Computed values

Q: What does r2SCAN give for TiAl3-type TaPd3 ((001)-plane biaxial strain: +1.5%) (remark: without LO-TO splitting)?
A: The maximum zone-center phonon frequency (no LO-TO splitting) is 202 cm^-1.

Task: estimate the PBEsol+D3(BJ) result for Cu2Sn3 in P-3m1.
Answer: volume per atom 20 Å3/atom

Task: estimate the MGGAC result for Cs2PbBrI3 in Immm, No. 71.
Answer: electron effective mass m* 0.24 m0

Q: What does PBEsol give for BaSr3Pd4Ag2 in C2, No. 5?
A: The volume per atom is 24 Å3/atom.